formula; case; functional; remark; total net spin on boron atoms [electrons]; total net spin on magnesium atoms [electrons]; total net spin on nitrogen atoms [electrons]
cubic BN; (Mg_{B}–Mg_{B}) defect complex, charge 0, spin 1, about C2v symmetry; PBEsol on HSE06 geometries; "probably depends on the cell's size; a mean over unlike nuclei or directions"; 0.05; 0.05; 1.89